## Ba$_2$CuZn in #160, (11$\bar{2}$0)-oriented surface, slab thickness = 8.9 Å
HSE06 results
work function: 2.5 eV

## CaSc$_4$Zn$_5$ in #123, (110)-oriented surface, slab thickness = 7.1 Å
LDA results
work function: 3.8 eV